Computed values

Q: What does one-shot HSE06 on r2SCAN+rVV10 orbitals and geometries give for a vacuum-separated HfO<sub>2</sub> (101) slab containing 12 cation planes and constructed from the non-centrosymmetric orthorhombic structure (space group Pca2_1) (polarized along c, with OH⁻ and H⁺ bound to the positive and negative surfaces respectively, each at a coverage of 1 per 36 Å²) (remark: not checked against measurements; sensitive to the arrangement of H; the k-mesh can miss a band edge)?
A: The ionisation potential at the positive polar surface is 7.06 eV, the ionisation potential at the negatively polarised face is 6.66 eV, the depth of the conduction band minimum below the vacuum level of the positive polar face is 1.79 eV, the electron affinity (EA) on the face with negative polarisation charge is 1.39 eV and the calculated energy gap (counting any surface states) is 5.27 eV.